Computed values

When the etch step (*CH2)SiF3 + HF(g) + H2O(g) → *CH3 + H2O(g) + SiF4(g) (HF breaking the last Si-C back bond, with H2O as the proton's relay) on α-cristobalite SiO₂(101) surface with 4.9 single silanols/nm² (1.63 nm² cell) is calculated with transition-state theory on HSE06-D3(BJ)//r2SCAN+rVV10 with a CCSD(T) cluster correction (remark: r2SCAN+rVV10 missed its lab check on barriers), the log10 of the rate constant in s⁻¹ for reaction from the adsorbed state at 25 °C is -20.7, the log10 of the rate constant in s⁻¹ for reaction from the adsorbed state at 250 °C is -6.4 and the log10 of the rate constant in s⁻¹ for reaction from the adsorbed state at 600 °C is 1.2.
We ran transition-state theory on RPBE//r2SCAN+rVV10 on the etch step (*N)2(*NH)Si(NH2) + HF(g) + H2O(g) → (*N)(*NH)SiF(NH2) + *NH + H2O(g) (HF breaking the Si-N back bond (to *N), with H2O as the proton's relay) on amorphous Si3N4 with 4.3 NH2 and 4.3 NH per nm² (at the Si that starts bonded to N at 1.71, N at 1.71, N at 1.81 and N at 1.85 Å, whose 1.81 Å bond breaks, 1.16 nm² cell) (remark: r2SCAN+rVV10 missed its lab check on barriers; a lower path may exist; its edge-sharing tetrahedra may be unusually reactive; one patch of a glass that a learned potential made; one site of one small amorphous model; the surface is metastable, as it has a lower form) and found that its log10 of the rate constant in s⁻¹ for reaction from the adsorbed state at 25 °C is -12.0, its log10 of the rate constant in s⁻¹ for reaction from the adsorbed state at 250 °C is -1.4 and its log10 of the rate constant in s⁻¹ for reaction from the adsorbed state at 600 °C is 4.3.